r2SCAN+rVV10 gives CsAuBrCl2 [Imm2] a heat of formation of -1.2 eV atom⁻¹.
r2SCAN predicts that Y2Pt2Cu15 [C2/m] has a net magnetization of 0.0 μB per atom.
r2SCAN+rVV10 predicts that Ac2CuSnO6 [P2_1/c] has a heat of formation of -2.7 eV atom⁻¹.
r2SCAN gives cesium auride [Fm-3m] a heat of formation of -0.3 eV atom⁻¹.
r2SCAN predicts that K3CuO2 [P4_2/mnm] has a ρ of 2.81 g/cc, a decomposition energy (negative if stable) of 9 meV atom⁻¹ and a cohesive energy of 3.21 eV atom⁻¹.
PBE predicts that ZrB [R-3m] has a theoretical band-gap energy of 0.0 eV. In experiments on ZrB (cubic, Fm-3m), the band gap is 0 eV (a metal, no gap).
r2SCAN gives hexagonal molybdenum phosphide a net magnetization of 0.0 μB per atom.
r2SCAN gives KPmF4 [P4/mmm] (remark: 4f moments left out) a net magnetization of 0.0 μB per atom.